Task: estimate the DFT (PBEsol) result for a (100)-oriented Zr3Nb2N5 surface (space group #12) (slab thickness = 9.2 Å).
Answer: density of states within about 0.2 eV of the Fermi energy 0.533 states/eV per atom

Q: What does optB88-vdW give for Ta2WGe3Si3 (space group #5)?
A: The density of states within about 0.2 eV of the Fermi energy is 0.259 states/eV per atom.

Task: estimate the HSE06 hybrid DFT result for the (110) surface of Heusler YAu2In (space group Fm-3m) (7.3 Å film).
Answer: density of states within about 0.2 eV of the Fermi energy 0.407 states/eV per atom

Task: estimate the HSE06 hybrid DFT result for a (100) film of RuCoNiAl (about 7 Å thick, with Ir for the outermost Al).
Answer: density of states within about 0.2 eV of the Fermi energy 0.317 states/eV per atom, spin polarization near EF -10.99 % and largest single-site spin moment (m_max) 2.208 μ_B

Task: estimate the HSEsol result for a (101)-oriented Zr5RuCo4 surface (space group #123) (slab thickness = 9.3 Å).
Answer: density of states within about 0.2 eV of the Fermi energy 0.483 states/eV per atom, spin polarization near EF 16.70 % and largest single-site spin moment (m_max) 1.797 μ_B

Q: What does r2SCAN meta-GGA give for the (001) surface of Au2Ag3Zn6 (space group C2/m) (10.0 Å film) (remark: doubtful)?
A: The density of states within about 0.2 eV of the Fermi energy is 0.279 states/eV per atom.

Task: estimate the TM result for a (001)-oriented AuSnSb surface (space group #198) (slab thickness = 6.6 Å) (remark: doubtful: the cells may differ in a second way, such as a distortion that only some of them made, so their differences needn't come from the stated change).
Answer: density of states within about 0.2 eV of the Fermi energy 0.290 states/eV per atom

Q: What does HSE06 hybrid DFT give for Mg5PdAg4 (space group #123)?
A: The density of states within about 0.2 eV of the Fermi energy is 0.274 states/eV per atom.

Q: What does HISS give for MgScZr (space group P4/nmm)?
A: The density of states within about 0.2 eV of the Fermi energy is 0.656 states/eV per atom.

Q: What does r2SCAN meta-GGA give for Ag2Cu3 (space group #166)?
A: The density of states within about 0.2 eV of the Fermi energy is 0.277 states/eV per atom.

Task: estimate the r2SCAN+SOC result for the (110) surface of Pd8AgGa2 (space group C2/m) (7.6 Å film).
Answer: density of states within about 0.2 eV of the Fermi energy 0.474 states/eV per atom

Q: What does vdW-DF3-opt1 give for Au6CuAl2 (space group Fmmm)?
A: The density of states within about 0.2 eV of the Fermi energy is 0.286 states/eV per atom.